First-principles data

bare Cu(111), HfCl4 adsorbed on a full inhibitor layer of isopropanol (bound by iPrOH → C3H7O* + ½ H2; 3.4 per nm²), less one molecule per cell,, 1.48 nm² cell; r2SCAN+rVV10 (remark: not checked against measurements); molecular adsorption energy (negative if bound) -1.08 eV
bare TiN(100), Mo(CO)6 adsorbed on a full inhibitor layer of 1-hexyne (bound by BuCCH → C6H9* + ½ H2; 5.6 per nm²), less one molecule per cell,, 1.78 nm² cell; r2SCAN+rVV10 (remark: not checked against measurements); molecular adsorption energy (negative if bound) -0.63 eV
bare tungsten(110), W(CO)6 adsorbed on a full inhibitor layer of aniline (bound by aniline → C6H6N* + ½ H2; 2.7 per nm²), less one molecule per cell,, 1.48 nm² of surface per supercell; optB88-vdW//r2SCAN+rVV10 (remark: not checked against measurements); molecular adsorption energy (negative if bound) -0.68 eV
surface-chlorinated (-111)-oriented monoclinic HfO2 carrying 2.3 terminally bound and 6.9 bridge-bonded Cl per nm², tricarbonyl(trimethylenemethane)ruthenium adsorbed, 1.31 nm² of surface per supercell; ωB97M-V//r2SCAN+rVV10 (remark: not checked against measurements; includes the strain of a crowded layer); molecular adsorption energy (negative if bound) -0.58 eV
bare ruthenium(10-10), MoCl5 adsorbed, 0.92 nm² of surface per supercell; r2SCAN+rVV10 (remark: r2SCAN+rVV10's magnetism here may be an artefact); molecular adsorption energy (negative if bound) -7.35 eV
amorphous Al2O3 with 7.2 OH per nm², MoO2Cl2 adsorbed on a full inhibitor layer of butanoic acid (bound by nPrCOOH + OH* → C4H7O2* + H2O; 4.5 per nm²), less one molecule per cell,, 1.11 nm² cell; optB88-vdW//r2SCAN+rVV10 (remark: not checked against measurements; one patch of a glass that a learned potential made; the reference layer relaxed to a lower form; the slab has a lower form); molecular adsorption energy (negative if bound) -1.31 eV
bare molybdenum(110), triisobutylaluminium adsorbed on a full inhibitor layer of butanethiol (bound by BuSH → C4H9S* + ½ H2; 5.9 per nm²), 1.54 nm² of surface per supercell; optB88-vdW//r2SCAN+rVV10 (remark: not checked against measurements); molecular adsorption energy (negative if bound) -0.95 eV